Simulation summary

Task: estimate the SOGGA result for Na2CdTe2 (P3m1, no. 156).
Answer: electron effective mass 0.08 m_e

Q: What does HSE06 give for La2Zn2AsSbO2 (P4mm) (+0.8% biaxial strain in the (001) plane)?
A: The volume is 20.5 Å³/atom.

Task: estimate the r2SCAN result for Ni2SiO4 (Fd-3m) (-1.6% biaxial strain in the (110) plane).
Answer: magnetic moment 0.57 Bohr magnetons per atom

Q: What does PBEsol give for TiTaRe2 (Pmmm, no. 47)?
A: The electronic density of states near the Fermi level (within about 0.2 eV) is 0.511 states/eV per atom, the average Fermi velocity is 5.986 10⁵ m/s, the Voigt–Reuss–Hill shear modulus is 115.4 GPa, the Hill-averaged Young's modulus is 303.7 GPa, the direction-averaged Drude plasma frequency is 6.506 eV and the direction-averaged ρλ is 8.924 10⁻¹⁶ Ω m².

When GeTe2 (amorphous) is measured, the optical gap is 0.85 eV (film, as-deposited by vacuum evaporation, Tauc plot).
Q: What does sX-LDA give for GeTe2 (I4/mcm)?
A: The computed E_gap is 0.00 eV.

Task: estimate the r2SCAN result for Ga4AsP3 (Amm2).
Answer: volume 22.0 Å³/atom

Task: estimate the PBEsol result for Fr2PdH6 (Fm-3m).
Answer: low-frequency dielectric constant 6.2

Q: What does TM give for WB4 (P6_3/mmc, no. 194)?
A: The volume is 8.2 Å³/atom.

Task: estimate the PET-OMAD-S+D3(BJ) (machine-learned potential) result for Al3PSb2 (I-4m2, no. 119) (+1% biaxial strain in the (110) plane).
Answer: strain energy 1.298 meV/atom and average in-plane normal stress (+ tensile, − compressive) 0.833 GPa

Q: What does PBEsol give for Y3Ru2Au (P4/mmm, no. 123) (+1.5% uniaxial strain along [100])?
A: The electronic density of states near the Fermi level (within about 0.2 eV) is 0.535 states/eV per atom, the strain energy is 1.999 meV/atom and the uniaxial stress (tension positive) is 1.864 GPa.

Task: estimate the r2SCAN result for Al8NP7 (P-4m2, no. 115) (remark: without LO-TO splitting).
Answer: highest optical phonon frequency at Γ 544 cm⁻¹

Task: estimate the r2SCAN result for Cd5HgSe2Te4 (C2, no. 5).
Answer: ρ 5.983 g/cm3, avg. NN distance rNN 2.754 Å, unit-cell edge length a 6.436 Å, lattice parameter b 19.18 Å, lattice constant c 6.436 Å and β (conventional cell) 90.02 deg

Task: estimate the PBEsol result for Zr4Hf3TiGe4 (I-42m).
Answer: bulk modulus 131 GPa

Task: estimate the PBEsol result for Y2LaSi6 (P6/mmm, no. 191) (remark: doubtful).
Answer: electronic density of states near the Fermi level (within about 0.2 eV) 0.537 states/eV per atom

Task: estimate the rSCAN result for CaPtAs (P-6m2, no. 187) (remark: doubtful).
Answer: average Fermi velocity 6.411 10⁵ m/s

Q: What does PBEsol give for CaPdAu4 (F-43m, no. 216) (remark: without LO-TO splitting)?
A: The highest optical phonon frequency at Γ is 237 cm⁻¹.

Q: What does PBEsol+DMFT give for Pt2Mo-type MoNi2 (Immm, no. 71)?
A: The maximum PM-phase persistent d-shell moment is 0.074 μB, the max. instantaneous d moment is 1.776 μB and the quasiparticle mass enhancement factor m*/mb is 1.300.

Task: estimate the r2SCAN result for Sn2Sb2Te4Se (Cm, no. 8).
Answer: ρ 5.982 g/cm3, avg. NN distance rNN 2.927 Å, unit-cell edge length a 13.91 Å, lattice parameter b 6.138 Å, lattice constant c 9.817 Å and β (conventional cell) 134.8 deg

Task: estimate the SCAN result for 2H-TaSe2 (P63/mmc) (-0.8% uniaxial strain along [1-100]).
Answer: electronic density of states near the Fermi level (within about 0.2 eV) 0.781 states/eV per atom

Q: What does PBEsol give for YTaC2 (R-3m)?
A: The volume is 12.8 Å³/atom.

Q: What does HSE06 give for InAlPSb (Pmm2, no. 25)?
A: The volume is 27.1 Å³/atom.

Task: estimate the PBEsol result for rock-salt HfC (+1.5% uniaxial strain along [110], other dimensions held).
Answer: frequency of the lowest Γ-point optical mode (negative values denote imaginary frequencies) 425.6 cm⁻¹, λep 0.190 and electron mean free path at room temperature 21.43 nm

Task: estimate the PBEsol result for Mo2SnP (Pmn2_1, no. 31).
Answer: electronic density of states near the Fermi level (within about 0.2 eV) 0.663 states/eV per atom, Voigt–Reuss–Hill shear modulus 78.35 GPa, Hill-averaged Young's modulus 204.9 GPa, Poisson's ratio (Voigt–Reuss–Hill average) 0.308, vL (polycrystal) 5.738 km/s and polycrystalline shear wave velocity 3.025 km/s

Q: What does PBEsol give for Y2Ir2Ga (Immm)?
A: The electronic density of states near the Fermi level (within about 0.2 eV) is 0.569 states/eV per atom, the Voigt–Reuss–Hill shear modulus is 43.78 GPa, the Hill-averaged Young's modulus is 118.6 GPa, the Poisson's ratio (Voigt–Reuss–Hill average) is 0.355, the vL (polycrystal) is 4.266 km/s and the polycrystalline shear wave velocity is 2.024 km/s.

Q: What does HSE06 give for MgZnS2 (P3m1, no. 156) (at 4 GPa)?
A: The computed direct band gap is 3.793 eV.

Q: What does r2SCAN give for Cu7Si (Fm-3m, no. 225) (-1% uniaxial strain along [110])?
A: The volume is 11.5 Å³/atom.

Task: estimate the r2SCAN+rVV10 result for Re2GaC (R3m, no. 160).
Answer: volume 12.4 Å³/atom

Q: What does r2SCAN give for YScTe (P4/nmm, no. 129)?
A: The unit-cell edge length a is 4.239 Å, the lattice constant c is 8.376 Å, the ρ is 5.771 g/cm3, the avg. NN distance rNN is 3.049 Å and the average nearest-neighbor distance around Y (CN = 5) is 3.133 Å.

Q: What does PET-MAD-S 1.6 (machine-learned potential) give for InGaAlP3 (Cmc2_1, no. 36)?
A: The formation energy from the elements is -0.52 eV per atom.

Task: estimate the PET-OMat-S (machine-learned potential) result for YPt5Te (P4/mmm, no. 123).
Answer: bulk modulus 148 GPa

Q: What does WC give for Fe4Al3Si (P4/mmm, no. 123)?
A: The electronic density of states near the Fermi level (within about 0.2 eV) is 1.009 states/eV per atom, the spin polarisation in the vicinity of the Fermi level is -43.02 % and the largest local spin magnetic moment μ_spin is 0.649 μB.

Q: What does PBEsol give for Cu3Co (R-3m, no. 166)?
A: The magnetic moment is 0.33 Bohr magnetons per atom.